Calculated properties

We ran GGA-PBE on NaCoPO4 (Aem2) and found that its computed minimum direct band gap is 1.19 eV. We ran HSE06 hybrid DFT on chromium hafnium fluoride (CrHfF6) (I4/mmm) and found that its computed minimum direct band gap is 3.98 eV. When lutetium actinium chloride (LuAcCl6) (P42/m) is calculated with HSE06 hybrid DFT, the computed minimum direct band gap is 5.98 eV. We ran HSE06 hybrid DFT on cesium gold antimonide (Cs3Au3Sb2) (R-3m) and found that its computed minimum direct band gap is 1.80 eV, its D_calc is 6.63 g/cm^3 and its decomposition energy ΔE_d (compound minus competing phases) is -109 meV/atom. When silver fluoride (Ag3F8) (C2/m) is calculated with HSE06 hybrid DFT, the computed minimum direct band gap is 1.04 eV. When CsKCa2F6 (Cmmm) is calculated with r2SCAN0, the computed minimum direct band gap is 10.12 eV, the D_calc is 3.44 g/cm^3 and the decomposition energy ΔE_d (compound minus competing phases) is 18 meV/atom. When barium zinc tungsten oxide (Ba2ZnWO6) (R-3m) is calculated with GGA-PBEsol, the computed minimum direct band gap is 3.14 eV. When orthorhombic Sb2Se3 is calculated with HSE06 hybrid DFT, the computed minimum direct band gap is 1.46 eV. Experimentally, Sb2Se3 (Pnma) has a smallest direct gap of 1.17 eV (orthorhombic, 298 K).